According to GGA-PBEsol, Cs2Ag2TiTe4 (P42/mcm) has a Voigt–Reuss–Hill shear modulus of 11.69 GPa, an aggregate Young's modulus Y (VRH) of 29.85 GPa, a C11 of 42.95 GPa, a C12 of 12.09 GPa and a C13 of 15.66 GPa. At the PET-MAD-S 1.6 (machine-learned potential) level, GeSi3 (P-4m2) shows a Voigt–Reuss–Hill shear modulus of 52.26 GPa, an aggregate Young's modulus Y (VRH) of 129.6 GPa, a C11 of 160.4 GPa, a C12 of 31.77 GPa, a C13 of 57.67 GPa and a C33 of 132.6 GPa. According to MACE-MPA-0 (machine-learned potential), zinc blende SiGe (F-43m) has a Voigt–Reuss–Hill shear modulus of 42.90 GPa, an aggregate Young's modulus Y (VRH) of 108.1 GPa, a C11 of 115.4 GPa, a C12 of 55.07 GPa and a C44 of 54.33 GPa. According to MACE-MPA-0 (machine-learned potential), Hf2ZrNb2N5 (R-3m) has a Voigt–Reuss–Hill shear modulus of 110.9 GPa, an aggregate Young's modulus Y (VRH) of 294.3 GPa, a C11 of 420.9 GPa, a C12 of 193.0 GPa, a C13 of 234.6 GPa and a C33 of 384.7 GPa. At the PET-OMAD-S (machine-learned potential) level, Sn2CSi5 (Cmm2) shows a Voigt–Reuss–Hill shear modulus of 43.84 GPa, an aggregate Young's modulus Y (VRH) of 112.7 GPa, an isotropic Poisson ratio (VRH) of 0.285, a theoretical Vickers hardness (Hv, empirical model) of 6.619 GPa, a longitudinal acoustic velocity (polycrystalline average) of 6.030 km/s and a polycrystalline transverse sound velocity of 3.307 km/s. At the PET-OMAD-S (machine-learned potential) level, wurtzite MgO (P63mc) shows a Voigt–Reuss–Hill shear modulus of 41.48 GPa, an aggregate Young's modulus Y (VRH) of 111.1 GPa and a ΔE relative to the B1 phase of 118.9 meV/atom. In experiments on MgO (Fm-3m), the shear modulus is 129 GPa (treated as isotropic solid). In experiments on MgO (cubic, Fm-3m), the Young's modulus is 320 GPa. At the LDA level, SnSiO4 (F-43m) shows a Voigt–Reuss–Hill shear modulus of 25.28 GPa, an aggregate Young's modulus Y (VRH) of 70.47 GPa, a C11 of 126.9 GPa, a C12 of 102.5 GPa and a C44 of 40.92 GPa. According to SevenNet-0 (machine-learned potential), monoclinic Zn2CdMg3S6 (Pm) has a Voigt–Reuss–Hill shear modulus of 22.95 GPa, an aggregate Young's modulus Y (VRH) of 60.82 GPa, an isotropic Poisson ratio (VRH) of 0.325, a longitudinal acoustic velocity (polycrystalline average) of 5.333 km/s, a polycrystalline transverse sound velocity of 2.715 km/s and a Debye temperature from elastic wave velocities of 320.4 K. At the SevenNet-0 (machine-learned potential) level, cubic Ga4ZnMgO8 (F-43m) shows a Voigt–Reuss–Hill shear modulus of 64.03 GPa, an aggregate Young's modulus Y (VRH) of 169.6 GPa, a C11 of 209.8 GPa, a C12 of 136.2 GPa, a C44 of 92.83 GPa and an isotropic Poisson ratio (VRH) of 0.324. According to LDA, Ge has a Voigt–Reuss–Hill shear modulus of 50.66 GPa, an aggregate Young's modulus Y (VRH) of 122.6 GPa, a C11 of 120.0 GPa, a C12 of 45.76 GPa, a C44 of 62.41 GPa and an isotropic Poisson ratio (VRH) of 0.210. In experiments on it, the shear modulus is 56.4 GPa (isotropic-solid value), the Young's modulus is 130 GPa, the C11 is 129 GPa (diamond), the C12 is 48 GPa (single crystal, 300 K), the C44 is 66.66 GPa (single crystal, 298 K) and the Poisson's ratio is 0.27 (298 K). According to PET-MAD-S 1.6 (machine-learned potential), rhombohedral Sc2CS (R3m) has a Voigt–Reuss–Hill shear modulus of 19.21 GPa, an aggregate Young's modulus Y (VRH) of 53.32 GPa, a C11 of 118.3 GPa, a C12 of 60.59 GPa, a C13 of 49.37 GPa and a C33 of 158.5 GPa. According to PET-OMAD-S+D3(BJ) (machine-learned potential), trigonal GaIn3Se3S (P3m1) has a Voigt–Reuss–Hill shear modulus of 18.08 GPa, an aggregate Young's modulus Y (VRH) of 46.57 GPa, a C11 of 79.02 GPa, a C12 of 28.70 GPa, a C13 of 18.05 GPa and a C33 of 51.52 GPa. According to PET-OMat-S (machine-learned potential), CuInAsCl (I212121) has a Voigt–Reuss–Hill shear modulus of 13.09 GPa and an aggregate Young's modulus Y (VRH) of 34.88 GPa. According to GGA-PBE, cubic Al6Mg4O12S (I-43m) (on the lattice of Cd4Al6O12S) has a Voigt–Reuss–Hill shear modulus of 44.10 GPa, an aggregate Young's modulus Y (VRH) of 106.0 GPa, a C11 of 105.2 GPa, a C12 of 36.49 GPa and a C44 of 52.13 GPa. At the MACE-MPA-0 (machine-learned potential) level, tetragonal AlScN2 (P4/mmm) shows a Voigt–Reuss–Hill shear modulus of 152.6 GPa, an aggregate Young's modulus Y (VRH) of 373.1 GPa, a C11 of 460.8 GPa, a C12 of 77.43 GPa, a C13 of 146.5 GPa and a C33 of 359.9 GPa. At the Stillinger-Weber (force field) level, Cd6S4SeTe (P3m1) shows a Voigt–Reuss–Hill shear modulus of 33.97 GPa, an aggregate Young's modulus Y (VRH) of 84.95 GPa, a C11 of 103.4 GPa, a C12 of 35.17 GPa, a C13 of 31.21 GPa and a C33 of 108.8 GPa.